[r²SCAN with HSE06 band edges] rhombohedral SnCdF6 in R-3, V_Cd center, Δμ at the growth limit of lowest defect ΔHf (remark: further charges may be stable): formation energy with Fermi level in mid gap = 1.93 eV
[r²SCAN with HSE06 band edges] orthorhombic Mg2GeS4 in Pnma, N_S center, Wyckoff 4c, x = 0.41, y = 0.25, z = 0.28, in the chemical potential limit that most favors the defect: formation energy with Fermi level in mid gap = 2.31 eV
[r²SCAN with HSE06 band edges] tetragonal CuSrSF in P4/nmm, Cl_S center, Δμ at the growth limit of lowest defect ΔHf: formation energy with Fermi level in mid gap = 1.88 eV
[r²SCAN with HSE06 band edges] InF3 in R-3c, Sm on In's site, in the growth that favours it most: formation energy with Fermi level in mid gap = 0.82 eV
[r²SCAN with HSE06 band edges] orthorhombic Ag2SrSiS4 in I222, H_i center, Δμ at the growth limit of lowest defect ΔHf: formation energy with Fermi level in mid gap = 1.51 eV
[r²SCAN with HSE06 band edges] tetragonal Ca2GeSiN4 in I-4, V_Ge center, at the chemical potentials of the host's decomposition phases (remark: further charges may be stable): formation energy with Fermi level in mid gap = 5.16 eV
[r²SCAN with HSE06 band edges] 10H-SiC in P3m1, interstitial H, in the growth that favours it most: formation energy with Fermi level in mid gap = 2.73 eV
[r²SCAN with HSE06 band edges] cubic RhNbGe in F-43m, Sb_Ge center, Δμ at the growth limit of lowest defect ΔHf (remark: further charges may be stable): formation energy with Fermi level in mid gap = -0.07 eV
[r²SCAN with HSE06 band edges] monoclinic Zn2Si2AsP3 in C2, Nb_Si center, Δμ at the growth limit of lowest defect ΔHf: formation energy with Fermi level in mid gap = 2.27 eV
[r²SCAN+rVV10 with HSE06 band edges] monoclinic BaSe2 in C2/c, F_Se center, Δμ at the growth limit of lowest defect ΔHf: formation energy with Fermi level in mid gap = 1.14 eV
[r²SCAN with HSE06 band edges] Ti2SnO6 in P-31m, interstitial H, in the growth that favours it most: formation energy with Fermi level in mid gap = -0.84 eV
[r²SCAN with HSE06 band edges] chalcopyrite BeSiN2 in I-42d, Be_i center, Δμ at the growth limit of lowest defect ΔHf (remark: further charges may be stable): formation energy with Fermi level in mid gap = 1.44 eV
[r²SCAN with HSE06 band edges] AgF6GaMg in P-31c, Pr replacing Ag, at the allowed chemical potentials that minimize its formation energy (remark: further charges may be stable): formation energy with Fermi level in mid gap = 3.47 eV
[r²SCAN+rVV10 with HSE06 band edges] monoclinic PtBaCl6 in C2/c, V_Ba center, at the chemical potentials of the host's decomposition phases: formation energy with Fermi level in mid gap = 2.82 eV
[r²SCAN with HSE06 band edges] tetragonal GaCuSr2O3S in P4/nmm, V_O center, Wyckoff 4f, x = 0.75, y = 0.25, z = 0.29, most favourable chemical potentials for this defect (remark: further charges may be stable): formation energy with Fermi level in mid gap = 2.66 eV
[r²SCAN+rVV10 with HSE06 band edges] Rb3Ac2BiS6 in C2/m, S vacancy, site 8j at 0.23 0.34 0.71, in the growth that favours it most: formation energy with Fermi level in mid gap = 2.61 eV